Simulation summary

At the r2SCAN level, LiGdNiPb [F-43m, cubic] shows a nearest neighbours (Gd–Ni) of 2.88 Å and a nearest neighbours (Li–Pb) of 2.88 Å. At the r²SCAN+rVV10 level, Bi2Te3 (bismuth(III) telluride) [C2/m, monoclinic] shows a nearest neighbours (Bi–Te) of 2.95 Å. According to r²SCAN+rVV10, C3H10Br3NSn [P2_1, monoclinic] has a nearest neighbours (N–H) of 1.03 Å, a nearest neighbours (H–C) of 1.09 Å and a nearest neighbours (Sn–Br) of 2.69 Å. According to r²SCAN+rVV10, Cs2TlInCl6 [Fm-3m, cubic] has a nearest neighbours (In–Cl) of 2.51 Å, a nearest neighbours (Tl–Cl) of 2.98 Å and a nearest neighbours (Cs–Cl) of 3.89 Å.